Simulation summary

DFT (PBEsol) gives Zn3CdAs4O14 [P1] a bulk modulus of 106 GPa. PET-OMat-S (machine-learned potential) gives Sr2Zn4AlGaGe2 [Amm2] a bulk modulus of 51 GPa. DFT (PBEsol) predicts that CaMgIn4O8 [Pm] has a bulk modulus of 78 GPa. DFT (PBEsol) gives Ga4SnSb2S [I-42m] a bulk modulus of 51 GPa. DFT (PBEsol) gives La2GdAl3Te6 [P1] a bulk modulus of 55 GPa. DFT (PBEsol) gives LiCuInGaTe4 [I-4] a bulk modulus of 39 GPa. PET-MAD-S 1.6+D3(BJ) (machine-learned potential) predicts that SiAsS [P-1] has a bulk modulus of 22 GPa. DFT (PBEsol) gives SrLa2InN [P4/mmm] a bulk modulus of 62 GPa. MACE-MPA-0 (machine-learned potential) gives AlB6N4P3 [R3m] a bulk modulus of 233 GPa. MACE-MPA-0 (machine-learned potential) gives Sb2ScAlO6 [R3m] a bulk modulus of 93 GPa. DFT (PBEsol) gives Ti2TaNbC4 [Pmm2] a bulk modulus of 299 GPa. MACE-MPA-0 (machine-learned potential) gives HfPtSi [Imm2] a bulk modulus of 191 GPa. DFT (PBEsol) gives Sr2IrRuFe2Si4 [C222] a bulk modulus of 95 GPa. DFT (PBEsol) gives Cu2AgAl3S6 [C2] a bulk modulus of 86 GPa. DFT (PBEsol) predicts that HfRuCuSi2 [I-4m2] has a bulk modulus of 190 GPa. DFT (PBEsol) gives Ba2Mg3In [R-3m] a bulk modulus of 27 GPa.